Calculated properties

Calculations on Cd on Nb's site in NbSi2 (P6222) (rich limits set by the pure elements or spontaneous vacancies, ignoring other compounds) with RPBE on r2SCAN geometries (remark: not checked against measurements) yield a solution energy (Nb-rich, Cd from bulk Cd) of 4.33 eV and a solution energy (Si-rich, Cd from bulk Cd) of 2.75 eV.
Calculations on K on V's site in V2N (P-31m) (rich limits set by the pure elements or spontaneous vacancies, ignoring other compounds) with optB86b-vdW on r2SCAN geometries (remark: not checked against measurements) yield a solution energy (V-rich, K from bulk K) of 6.85 eV and a solution energy (N-rich, K from bulk K) of 5.21 eV.